compound, space group, case, method, result
Ba2ScAuO6, Fm-3m, lattice parameters set to Ba2YAuO6 values, AM05, calculated minimum direct energy gap 1.060 eV
CoPt5, P-62m, -, SevenNet-0 (machine-learned potential), E_f -0.01 eV/atom